When LiMnZrS4 (No. 74) is calculated with PET-OMat-S (machine-learned potential) (remark: doubtful: it relaxed to a cell whose proportions differ from the given one's by over 8%; without LO-TO splitting), the highest-frequency Γ mode without LO–TO splitting is 380 1/cm.
When Fe5Si (No. 189) (+0.5% biaxial strain parallel to (0001)) is calculated with BLYP, the magnetic moment per atom is 1.92 Bohr magnetons per atom.
We ran OFR2 on W4Ru3Co (No. 139) and found that its density of states within about 0.2 eV of the Fermi energy is 0.924 states/eV per atom.
We ran SevenNet-l3i5 (machine-learned potential) on MgPb3Sn2Se6 (No. 156) ([11-20] axis strained uniaxially by +1%) and found that its V/N is 27.9 A^3/atom.
When MgZn2 (No. 15) (+1% biaxial strain parallel to (001)) is calculated with r2SCAN, the distance from zinc to the furthest atom in its first coordination sphere is 3.124 angstrom.
We ran HSEsol on AuAlTi2O6 (No. 123) and found that its V/N is 10.6 A^3/atom.
When Ba2CoOsO6 (No. 123) (P4/mmm atomic arrangement with 33% mixed pairs) is calculated with PBEsol+SOC, the calculated E_gap is 0.00 eV.
When ZnSnS (No. 11) is calculated with PBEsol (remark: without LO-TO splitting), the highest-frequency Γ mode without LO–TO splitting is 265 1/cm.